Al2MgSc6 [P42/mnm, tetragonal] by r²SCAN => magnetisation 0.16 T, spin polarisation at Fermi level 20 %